First-principles data

When a Ga atom (neighbours O at 1.92, 1.96, 1.99 and 2.06 Å; H at 1.60 Å; nearest metal Ga at 2.87 Å; 1.6 Å from the defect) at interstitial H (charge -1; as H on metal; nearest metals Ga at 1.6 Å, Zn at 2.0 Å, Ga at 3.1 Å, Zn at 3.1 Å and Zn at 3.2 Å) in non-crystalline Ga-Zn oxide of metal composition Ga:Zn = 5:1 is calculated with HSE06 on r2SCAN geometries (remark: such values missed their lab check; a learned potential made the glass; usually not the lowest form at this charge; includes a lasting rearrangement of the glass), the ⁷¹Ga NMR quadrupolar coupling parameter C_Q is 31.5 MHz and the quadrupole asymmetry parameter η is 0.84.